[ωB97M-V/SMD//B3LYP-D4 with no outer waters] [GeF3(OH)2]- (solvent: water), five-coordinate TBP, S = 0: net atomic charge of germanium from intrinsic atomic orbitals = 1.85 e, average net charge per F ligand from IAO population analysis = -0.63 e, mean IAO fragment charge per hydroxido ligand = -0.48 e, IAO charge on the most positive H = 0.408 e
[ωB97M-V/SMD//B3LYP-D4 with no outer waters] [Ge(C3H2O4)(OH)3(H2O)]- (solvent: water), distorted octahedral, singlet, ligand bound by 2 carboxyl O; ligand, in any protonation state: malonate: net atomic charge of germanium from intrinsic atomic orbitals = 1.69 e, intrinsic atomic orbital charge on the malonate ligand = -1.29 e, mean IAO fragment charge per hydroxido ligand = -0.52 e, IAO charge on the water ligand = 0.16 e, IAO charge on the most positive H = 0.430 e